Computed values

crystal  space group  system  theory  remark  ⁶⁹Ga isotropic hyperfine coupling [MHz]  axial hyperfine coupling constant b of ⁶⁹Ga (with A∥ = a + 2b) [MHz]
InGaZnO4  P2/m  Al on Ga's site next to a vacancy of Zn, Ga and Zn ordered in rows, charge -1, spin 1/2, about C1 symmetry, nucleus: Ga with 5 O at 1.87 to 2.15 Å, 1.9 Å from the atom with the most spin  DD-PBE0 on HSE06 geometries  this charge is never the stable one; the isotropic part lacks core polarization  -95.9  -1.08
β-Ga2O3  -  zinc dopant on a gallium site (Zn(Ga)), charge +1, spin 1, on the Ga site with 4 O at a mean 1.84 Å, about Cs symmetry, nucleus: Ga with 6 O at 1.93 to 2.09 Å, 3.36 Å from the atom with the most spin, mean of 2 alike  HSE06  the isotropic part lacks core polarization  -9.27  0.20
wurtzite GaN  P63mc  complex formed by an aluminum dopant on a gallium site and interstitial nitrogen (Al(Ga)–N(i)), charge +1, spin 1, about Cs symmetry, nucleus: Ga with 4 N at 1.92 to 1.95 Å, 5.44 Å from the atom with the most spin, mean of 2 alike  r2SCAN on HSE06 geometries  the isotropic part lacks core polarization; in a test radical the isotropic part was over 25% off the all-electron value  8.16  1.02
zinc-blende GaP  F-43m  vacancy of Ga, charge 0, spin 3/2, about Td symmetry, nucleus: Ga with 4 P at 2.36 to 2.37 Å, 5.98 Å from the atom with the most spin, mean of 12 alike  PBEsol on HSE06 geometries  the isotropic part lacks core polarization  2.66  0.68
cubic GaAs  -  gallium vacancy (V(Ga)), charge 0, spin 3/2, about C3v symmetry, nucleus: Ga with 4 As at 2.45 to 2.47 Å, 4.63 Å from the atom with the most spin, mean of 6 alike  HSE06  the isotropic part lacks core polarization  -10.3  2.64